Crystal  Space group  Case  Functional  Remark  Result
NbAl3  I4/mmm  Co substitutional on Nb, rich limits set by the pure elements or spontaneous vacancies, ignoring other compounds  RPBE on r2SCAN geometries  not checked against measurements  solution energy (Nb-rich, Co from bulk Co) 1.51 eV; solution energy (Al-rich, Co from bulk Co) -0.17 eV
Ta  Im-3m  substitutional Hf atom  RPBE on r2SCAN geometries  not checked against measurements  solution energy (against bulk Hf) 0.44 eV
Ni2Al3  P-3m1  Si on Ni's site  optB86b-vdW on r2SCAN geometries  not checked against measurements  solution energy (against bulk Si and bulk Ni) 1.78 eV
Ta5N6  P6_3/mcm  H bound to the Ta vacancy, the lowest of the inequivalent Ta sites, H next to 1 N, including the vacancy's formation, H taken from H2 gas, removed Ta referred to the pure element  DFT-r2SCAN  not checked against measurements; the real crystal is probably full of vacancies, unlike this ideal one; a site further from the vacancy may bind it more  solution energy (without zero-point energy) 0.32 eV; solution energy (with zero-point energy) 0.48 eV
OsAl  Pm-3m  Rh substitutional on Os  RPBE on r2SCAN geometries  not checked against measurements  solution energy (against bulk Rh and bulk Os) -1.38 eV
TiAlN2  I4_1/amd  Ga substitutional on N, an ordered alloy  optB86b-vdW on r2SCAN geometries  not checked against measurements  solution energy (against bulk Ga and N2) 9.38 eV
an extra Ta atom in amorphous InGaZnO4  -  charge +5, Fermi level at mid-gap, mean over cells' lowest sites  DFT-r2SCAN  not checked against measurements; a learned potential made the glass  solution energy (against bulk Ta) -8.60 eV; solution energy (against a free Ta atom) -16.52 eV
TaN  P-6m2  Pd interstitial defect  PBEsol on r2SCAN geometries  not checked against measurements; it pushes an atom of N off its site  solution energy (against bulk Pd) 11.98 eV
TaC  Fm-3m  Cd substitutional on C  DFT-r2SCAN  not checked against measurements  solution energy (against bulk Cd and diamond) 7.71 eV
an extra Ir atom in amorphous MgAl2O4  -  charge 0, mean over cells' lowest sites  HSE06 on r2SCAN geometries  not checked against measurements; a learned potential made the glass  solution energy (against a free Ir atom) -1.99 eV
MoN  Pnma  F interstitial defect, most stable site, F next to 3 Mo and 4 N, host N displaced off the lattice sites, F taken from HF with release of H2  RPBE on rescaled r2SCAN geometries  not checked against measurements; the defect's cell may have distorted, which slightly raises its energy  solution energy (without zero-point energy) 4.76 eV; solution energy (with zero-point energy from r2SCAN) 4.74 eV
AuAl2  Fm-3m  Br bound to the Al vacancy, Br next to 4 Au and 6 Al, including the vacancy's formation, Br taken from HBr with release of H2, removed Al referred to the pure element  r2SCAN+rVV10 on rescaled r2SCAN geometries  not checked against measurements  solution energy (without zero-point energy) 2.72 eV; solution energy (with zero-point energy from r2SCAN) 2.72 eV